HSE06 gives BaMg2Cu2 [I4/mmm] a ΔH$_f$ of -0.04 eV atom⁻¹.